Calculated properties

- α-Sn (Fd-3m), (111) surface, 3.8 Å film, hydrogen-capped: optB88-vdW excess energy per unit surface area vs. the bulk and free H2 molecules 0.392 J m⁻²
- In5As3Sb2 (I-4m2, No. 119): PET-OMAD-S (machine-learned potential) Hill shear modulus 21.42 GPa, Young's modulus E in the Hill approximation 55.80 GPa, elastic stiffness constant C11 79.88 GPa, elastic stiffness constant C12 23.30 GPa, elastic stiffness constant C13 38.59 GPa, elastic stiffness constant C33 63.28 GPa